We ran PET-MAD-S 1.6 (machine-learned potential) on hexagonal LaNbSi₃ in P6₃/mmc and found that its elastic modulus C44 is 62.83 GPa, its ν (Hill average) is 0.221, its vL (polycrystal) is 6.171 km/s, its transverse wave speed cT in a polycrystalline solid is 3.692 km/s and its θD from the mean sound velocity is 452.3 K.